{"formula": "gaseous PPhCl2", "case": "name: dichloro(phenyl)phosphine", "xc": "binary-encounter-Bethe (BEB) theory on G0W0 levels//ωB97X-D3(BJ)", "remark": "this method missed its lab check", "maximum total electron ionization cross section σ_max [Å²]": 24.0}
{"formula": "clean 4H-SiC (112̄0)", "case": "surface C atom (bonded to 3 Si, and to Hf of the adsorbate; level with the adsorbate-free surface's top heavy atom) beside intact adsorbed Hf(NMe2)4, coverage 0.93 per nm²", "xc": "PBEsol ΔSCF on r²SCAN+rVV10 geometries", "remark": "its lab check passed, but had no case like this; partly dissociated, with a bond stretched by over 18%", "C 1s BE (vs. E_vac of the adsorbate-free surface, one-point calibration to experiment) [eV]": 288.17, "C 1s binding energy shift relative to the substrate peak [eV]": 0.07}
{"formula": "amorphous In-Zn oxide (In:Zn = 1:3)", "case": "O atom (bonded to 4 Zn; to 1 In and 3 Zn without the defect; 3.90 Å from the defect) at interstitial H (charge -1; as a hydroxyl; nearest metals Zn at 2.3 Å, Zn at 2.4 Å, Zn at 2.4 Å, In at 2.7 Å and Zn at 2.8 Å)", "xc": "HSE06 on r²SCAN geometries", "remark": "such values missed their lab check; a learned potential made the glass; it may ionize in a larger cell; metals trap two of the electrons, and in HSE06 such forms are almost never as stable as charge +1; includes a lasting rearrangement of the glass", "electric quadrupole coupling constant C_Q of the O-17 nucleus [MHz]": -1.40}
{"formula": "amorphous indium gallium oxide with an atomic In:Ga ratio of 1:5", "case": "O atom (bonded to 1 In and 2 Ga; 2.87 Å from the defect) at interstitial H (charge +1; as a hydroxyl; nearest metals Ga at 2.5 Å, In at 2.6 Å, Ga at 2.6 Å, In at 2.6 Å and Ga at 2.7 Å)", "xc": "HSE06 on r²SCAN geometries", "remark": "such values missed their lab check; a learned potential made the glass", "electric quadrupole coupling constant C_Q of the O-17 nucleus [MHz]": 6.15}
{"formula": "O-vacancy center plus extra H in the near-interface region of the HfO₂/Ge(001) structure", "case": "0.4 Å into the amorphous HfO2 from interface 1, the upper (001) face of Ge against HfO2", "xc": "HISS", "remark": "one site in one model; the passivant doesn't stay bonded at the defect; includes a wider rearrangement of the stack; not checked against measurements", "binding energy relative to an isolated H atom with the Fermi level at Ge midgap (positive = bound) [eV]": 3.51, "binding energy relative to an isolated H atom with the Fermi level at the Ge conduction band minimum (positive = bound) [eV]": 3.05}
{"formula": "aqueous conversion of [CeF2(OH)(H2O)5]⁺ (dodecahedral, singlet) to [CeF2(OH)(H2O)3]⁺ (octahedral, singlet)", "case": "balanced by liquid water", "xc": "r²SCAN-D4/SMD//B3LYP-D4 with no outer waters", "remark": "not checked against measurements", "ΔG°(25 °C) [kJ mol⁻¹]": 1.5}
{"formula": "aqueous cleavage of the Si-Sb bond of SiF3-SbH2 (a cluster model of antimony-doped silicon) by F⁻", "case": "3 further explicit waters, etchant at 1 mol/L, associative path", "xc": "ωB97M-V/SMD//B3LYP-D4", "remark": "this method missed its lab check", "ΔEel(TS4, H transfer) vs. separated reactants [kJ mol⁻¹]": -63.2, "relative electronic energy of the product complex (separated reactants set to zero) [kJ mol⁻¹]": -166.6}
{"formula": "amorphous In-Ga-Zn oxide (In:Ga:Zn = 3:2:1)", "case": "Zn atom (bonded to 4 O; 2.59 Å from the defect) at interstitial H (charge -1; as a hydroxyl; nearest metals Ga at 2.3 Å, Zn at 2.6 Å, In at 2.7 Å, Ga at 2.7 Å and Ga at 3.0 Å)", "xc": "r²SCAN", "remark": "such values missed their lab check; a learned potential made the glass; it may ionize in a larger cell; metals trap two of the electrons, and in HSE06 such forms are almost never as stable as charge +1", "⁶⁷Zn NMR quadrupolar coupling parameter C_Q [MHz]": 26.1, "quadrupolar asymmetry parameter ηQ": 0.19}
{"formula": "aminated monoclinic HfO₂(001) with surface densities of 3.8 bridging NH₂/nm² and 3.8 bridging OH/nm²", "case": "band of the O-H stretch of hydrogen-bonded OH bonded to two Hf (the higher in wavenumber of 2 such; one mode per cell) at the reacting site after the step N-H* + HfCl4 → N-HfCl3* + HCl, 1.1 nm² cell", "xc": "GGA-PBEsol", "remark": "such values missed their lab check in r2SCAN+rVV10; the product may have lower forms", "harmonic vibrational frequency [cm⁻¹]": 2625}
{"formula": "wurtzite GaN", "case": "Na_Ga, charge 0, Cs but nearly C3v symmetry, local vibrational mode: the 3rd highest of 4, in a phonon gap", "xc": "r²SCAN", "remark": "its lab check passed, but had no case like this; a nearby empty level may soften the modes too much", "harmonic frequency [cm⁻¹]": 475}
{"formula": "reactant complex of the gas-phase oxidative addition RhCp(CO) + HF → RhHCpF(CO)", "case": "singlet", "xc": "ωB97X-D3(BJ)", "r_F–H (bond cleaved in the reaction) [Å]": 0.93, "Mayer bond order for the fluorine–hydrogen bond that undergoes cleavage in the reaction": 0.92, "d(Rh–F) for the bond formed by the reaction [Å]": 2.35, "MBO of the Rh–F bond that forms in the reaction": 0.17, "d(Rh–H) for the bond formed by the reaction [Å]": 2.60, "MBO of the Rh–H bond that forms in the reaction": 0.00}
{"formula": "hexagonal La₂O₃(0001), clean at the outset, after O→Cl exchange of 7.5 O per nm² with 2 Cl per O removed", "case": "1.20 nm² cell", "xc": "r²SCAN+rVV10", "remark": "a rebuilt layer, which a real surface needn't reach; from a provisional projection", "⟨ICOHP⟩ of Cl–La bonds for an added Cl atom bound to 4 La with at least one of them over 0.6 Å higher than itself [eV]": -1.79, "Cl–La bond order ⟨ICOBI⟩ for added Cl with 4-fold La coordination and at least one bonded La more than 0.6 Å above it": 0.26}
{"formula": "As substituting for Si at the coincidence interface of tetragonal MoSi2(110) with O-terminated α-quartz SiO2(0001)", "case": "one solute atom per 1.59 nm², matched at 9:7 surface cells, rotated by 19°, SiO2 strained by 4.4% and 4%", "xc": "GGA-PBEsol", "remark": "not checked against measurements; an idealized interface, with no sites tried inside the SiO2; the partner has distorted", "impurity segregation energy at the most favourable site with respect to a substitutional lattice site in bulk MoSi₂ (negative = exothermic) [eV]": -0.90}
{"formula": "4H-SiC(0001) with an overlayer of Al₂O₃", "case": "O atom (bonded to 2 Al at 1.74 to 1.79 Å with an angle of 116°; 3.2 Å from the defect's centre; 3.1 Å into the amorphous Al2O3 from the interface at the Si face (0001) of 4H-SiC) at an O vacancy (charge 0; 2.9 Å into the amorphous Al2O3 from the interface at the Si face (0001) of 4H-SiC) in a stack", "xc": "HSE06 ΔSCF", "remark": "atoms' shifts narrowly missed their lab check; one small model of the interface", "O 1s BE shift (reference: mean peak position inside the amorphous Al₂O₃, defect absent) [eV]": -1.47}
{"formula": "reaction Rh(Me-amd)(CO)2* → Rh(Me-amd)(CO)* + CO* on Rh(111) precovered with 23.5 B per nm²", "case": "1.57 nm² cell, Me-amd: N,N'-dimethylacetamidinate", "xc": "r²SCAN+rVV10//rev-vdW-DF2", "remark": "the same calculation in rev-vdW-DF2 missed its lab check on clean surfaces' barriers; the layer has a lower arrangement that the search missed; the surface itself rearranges; the search may have missed a lower arrangement of the layer; the slab's lower magnetic state isn't used", "saddle-point energy with respect to the gaseous reactant [eV]": -1.73, "transition-state energy relative to that on the clean surface, both referenced to the gas phase [eV]": 2.23}
{"formula": "amorphous In-Ga oxide (In:Ga = 2:1)", "case": "O atom (bonded to 3 In; 3.27 Å from the defect) at an O vacancy (charge +2; the missing O was bonded to 3 In and 1 Ga; nearest metals In at 2.4 Å, Ga at 2.5 Å, In at 2.5 Å, In at 2.6 Å and Ga at 3.3 Å)", "xc": "r²SCAN", "remark": "not checked against measurements; a learned potential made the glass; includes a lasting rearrangement of the glass; without the cell's charged background, about 0.2 eV higher per unit of positive charge; with the core hole its sign may differ", "initial-state O 1s core-level shift (CLS) from the mean O binding energy in the defect-free film [eV]": 0.20, "initial-state chemical shift of the O 1s XPS binding energy from the same atom's defect-free value [eV]": 0.11}